Computed values

formula  space group  method  result
NaPuMo2O8  I-4  DFT (r2SCAN)  ab-plane effective electron mass 6.6 m0; electron effective mass along c 15 m0
RbAgUTe3  Cmcm, #63  r2SCAN+rVV10  electron effective mass along c 1.6 m0; a-axis electron effective mass 1.8 m0; electron effective mass along the b axis 42 m0
CdCrF6  R-3, #148  r2SCAN+U  ab-plane effective electron mass 18 m0; electron effective mass along c 15 m0
La3MoO7  P2_12_12_1, #19  r2SCAN+U  electron effective mass along the b axis 2.5 m0; a-axis electron effective mass 38 m0
Na2N2O3·H2O  Pbcm  DFT (r2SCAN)  electron effective mass along the b axis 5.2 m0; electron effective mass along c 6.7 m0; a-axis electron effective mass 29 m0
RbNa2MnCl6  P1  r2SCAN+U+rVV10  effective electron mass at 2° to the a direction 5.4 m0; effective mass mn* for electrons 19° away from [01−1] 27 m0; electron effective mass along a direction 19° from the reciprocal axis c* 42 m0
Al2O3  C2/c, #15  DFT (r2SCAN)  effective mass mn* for electrons 7° away from [10−1] 0.40 m0; conduction-band effective mass normal to that direction 0.41 m0
Rb2BeBr4  P2_1/m, #11  r2SCAN+rVV10  [10−1]-direction electron mass 0.35 m0; effective mass mn* for electrons 20° away from [101] 0.37 m0; electron effective mass along the b axis 0.38 m0
Tl3ScU2Se6  C2/m, #12  r2SCAN+rVV10  a-axis electron effective mass 0.75 m0; electron effective mass along the b axis 1.0 m0; conduction-band effective mass normal to the (001) plane 6.3 m0
Zn3GaAlSe6  R3  DFT (r2SCAN)  ab-plane effective electron mass 0.22 m0; electron effective mass along c 0.16 m0
Sr3Ir2O9  R-3c, #167  DFT (r2SCAN)  ab-plane effective electron mass 6.9 m0; electron effective mass along c 13 m0
CsSrInBr6  P312  r2SCAN+rVV10  ab-plane effective electron mass 0.85 m0; electron effective mass along c 0.77 m0